Calculated properties

[DFT (r2SCAN)] Sr5Ga6O14 [P21/c]: elastic constant (C46) = 2.9 GPa
[DFT (r2SCAN)] Ag5ScF8 [I-4]: bulk over shear modulus = 10.9, longitudinal sound speed = 3.69 km/s, transverse sound speed = 1.06 km/s, mean sound speed = 1.20 km/s, Debye temperature = 153 K, minimum lattice thermal conductivity = 0.59 W/(m K)
[r2SCAN with spin–orbit coupling] Fr2AgBiI6 [Fm-3m]: valence spin splitting = 0.00 meV, valence spin splitting coefficient α = 0.00 eV Å, conduction spin splitting = 0.00 meV, conduction spin splitting coefficient α = 0.00 eV Å
[DFT (r2SCAN)] CaMgZn2H8 [P-3]: distance to the next valence band = 0.58 eV
[DFT (r2SCAN)] ZrPt2Zn2 [I4/mmm]: mean Bader charge (Zr) = 1.92 e, mean Bader charge (Pt) = -1.34 e, mean Bader charge (Zn) = 0.38 e
[DFT (r2SCAN)] Au4Zn2In [Cmcm]: mean Bader charge (Au) = -0.52 e, mean Bader charge (Zn) = 0.62 e, mean Bader charge (In) = 0.86 e
[DFT (r2SCAN)] CuGe2SiP4 [I-42m]: states at the Fermi level per eV per atom of its element (Cu 3d) = 0.081, states at the Fermi level per eV per atom of its element (Ge 4s) = 0.24, states at the Fermi level per eV per atom of its element (Ge 4p) = 0.27, states at the Fermi level per eV per atom of its element (Si 3p) = 0.19, states at the Fermi level per eV per atom of its element (P 3p) = 0.23
[hybrid DFT (HSE06)] P2Se [C2/m]: calculated least direct gap = 1.22 eV, calculated band gap with spin-orbit coupling = 1.08 eV
[r2SCAN+rVV10] ordered LaBiTe0.5Se0.5 [P4mm]: interband ε2 (3 eV) = 11, interband ε2 (5 eV) = 9.4
[DFT (r2SCAN)] Sr3Al2SbO9 [P-3m1]: largest spin moment within a sphere = 0.22 μB
[r2SCAN with spin–orbit coupling] Ca3SbBO3 [P63/mmc]: valence spin splitting = 0.00 meV, valence spin splitting coefficient α = 0.00 eV Å, conduction spin splitting = 0.00 meV, conduction spin splitting coefficient α = 0.00 eV Å
[DFT (r2SCAN)] Sc3WFe8 [R3m]: energy of formation = -0.06 eV/atom